Calculations on a slab cut parallel to the (010) plane of Sr-La-Ag compound SrLa5Ag6 (thickness ≈ 8 Å, indexed as {110} in the underlying cubic cell, Mg substituted for the outermost Ag) with DFT (PBEsol) yield a work function Φ of 3.58 eV. With DFT (PBEsol), we obtain for a (100) slab of Nb4CrN5 (niobium chromium nitride) (I4/m, tetragonal) (10.3 Å slab) a work function Φ of 3.32 eV.